Fm-3m HfN(100) on P-3m1 Ag2BaS2(0001) / r²SCAN+rVV10 / smallest cross-interface atomic separation: 2.56 Å / potential step due to the interface dipole: -1.04 eV